Simulation summary

According to DFT-LDA, Au6CrHf (P4/mmm, No. 123) (remark: not the ground state) has a density of states within about 0.2 eV of the Fermi energy of 0.616 states/eV per atom, a spin polarization around the Fermi energy of 0.91 % and a maximum site-projected spin moment of 4.030 μB.
At the N12 level, Si2Y (Fm-3m, No. 225) shows a density of states within about 0.2 eV of the Fermi energy of 0.523 states/eV per atom, an average v_F of 7.716 10⁵ m/s and a structural energy difference relative to the I41/amd form of 995.6 meV per atom.